SOGGA predicts that Sb substituting for Sn in Sn2GeTe4 in P-1 (1 in 10) has a density of states N(E) averaged over approximately E_F ± 0.4 eV of 0.397 states/eV per atom.

HISS predicts that S_O (site 4 of 8) in monoclinic Ca₃LaTi₄O₁₂ in Pm, No. 6 (1 out of 24) has a density of states N(E) averaged over approximately E_F ± 0.4 eV of 0.141 states/eV per atom.

r²SCAN predicts that Ir_Co (site 3 of 3) in tetragonal Co₃PtAl₄ in P4/mmm, No. 123 (1 out of 12) has a density of states N(E) averaged over approximately E_F ± 0.4 eV of 0.419 states/eV per atom.

r²SCAN gives Ge_In (11-fold site) in rhombohedral Au₇In₆Sn₂ in R3, No. 146 (1 out of 12) a density of states N(E) averaged over approximately E_F ± 0.4 eV of 0.372 states/eV per atom.

r2SCAN+SOC gives orthorhombic Ti₄GeN₂ in Cmcm, No. 63 a density of states N(E) averaged over approximately E_F ± 0.4 eV of 0.475 states/eV per atom.

rMS-RPBEl gives Te_Ag[0] (site 1 of 3) in monoclinic Ag₅BiTe₆ in C2/m, No. 12 (36-atom simulation cell) a density of states N(E) averaged over approximately E_F ± 0.4 eV of 0.487 states/eV per atom.

PBEsol predicts that tetragonal TaMnIrRh in I4̄m2, No. 119 has a density of states N(E) averaged over approximately E_F ± 0.4 eV of 0.845 states/eV per atom and a largest atomic spin magnetic moment of 2.711 Bohr magnetons.

vdW-DF3-opt1 predicts that orthorhombic Y₅Ga₂Sn in Fmmm, No. 69 has a density of states N(E) averaged over approximately E_F ± 0.4 eV of 1.076 states/eV per atom.

r²SCAN gives V substituting for Mo in MoNi5 in F-43m (12.5% V) a density of states N(E) averaged over approximately E_F ± 0.4 eV of 0.953 states/eV per atom.

PBEsol gives Ga_Zn (site 1 of 3) in tetragonal YbZn₁₁ in I4₁/amd, No. 141 (1 out of 22) a density of states N(E) averaged over approximately E_F ± 0.4 eV of 0.790 states/eV per atom.

PBEsol+U predicts that orthorhombic FeBiO₄ in Cmmm, No. 65 has a density of states N(E) averaged over approximately E_F ± 0.4 eV of 0.107 states/eV per atom, a degree of spin polarisation around E_F of 18.36 % and a largest atomic spin magnetic moment of 4.389 Bohr magnetons.

optB88-vdW predicts that trigonal AuCu in P3̄m1, No. 164 (remark: doubtful) has a density of states N(E) averaged over approximately E_F ± 0.4 eV of 0.317 states/eV per atom.

PBEsol gives cubic Y₄Se₃S in Pm3̄m, No. 221 a density of states N(E) averaged over approximately E_F ± 0.4 eV of 0.485 states/eV per atom.

r²SCAN gives tetragonal Cu₉Al₂Ge in P4/mmm, No. 123 a density of states N(E) averaged over approximately E_F ± 0.4 eV of 0.285 states/eV per atom.

r²SCAN gives rhombohedral Pd₆Ga₆AlCd₂ in R3̄, No. 148 (remark: doubtful) a density of states N(E) averaged over approximately E_F ± 0.4 eV of 0.325 states/eV per atom.

rVV10 predicts that Nb3Cu in Pm-3n has a density of states N(E) averaged over approximately E_F ± 0.4 eV of 1.199 states/eV per atom.

LDA predicts that monoclinic Ti₃CuAl₂ in P2/m, No. 10 has a density of states N(E) averaged over approximately E_F ± 0.4 eV of 0.973 states/eV per atom.

PBEsol predicts that Nᵢ[0] in hexagonal Y₄ZnN₃ in P6₃/mmc, No. 194 (48-atom simulation cell) has a density of states N(E) averaged over approximately E_F ± 0.4 eV of 0.389 states/eV per atom.

r2SCAN+SOC gives La_Ba (17-fold site) in triclinic Ba₃Ag₈Ga₃ in P1̄, No. 2 (1 out of 6) a density of states N(E) averaged over approximately E_F ± 0.4 eV of 0.474 states/eV per atom.

PBEsol gives tetragonal MgZrGa₆ in P4/mmm, No. 123 a density of states N(E) averaged over approximately E_F ± 0.4 eV of 0.364 states/eV per atom.

PBEsol gives Cd_Sc (site 2 of 5) in tetragonal Mg₃Sc₁₂Zr in P4/mmm, No. 123 (1 out of 24) a density of states N(E) averaged over approximately E_F ± 0.4 eV of 1.614 states/eV per atom.

PBEsol predicts that Sr substituting for Bi in rhombohedral Bi in R-3m (1 in 32) has a density of states N(E) averaged over approximately E_F ± 0.4 eV of 0.367 states/eV per atom.

r²SCAN gives orthorhombic Sr₂Ga₃ in Cmcm, No. 63 a density of states N(E) averaged over approximately E_F ± 0.4 eV of 0.520 states/eV per atom, a Hill shear modulus of 29.53 GPa, a polycrystalline Young's modulus (Hill) of 71.02 GPa, a Poisson's ratio from the Hill-averaged bulk and shear moduli of 0.203, a polycrystalline longitudinal elastic wave velocity v_l of 4.158 km/s and a transverse sound velocity v_t of the polycrystalline aggregate of 2.539 km/s.

vdW-DF-cx gives Ca substituting for Mg in Mg2NiCu3 in R-3m (1 in 8) a density of states N(E) averaged over approximately E_F ± 0.4 eV of 0.395 states/eV per atom.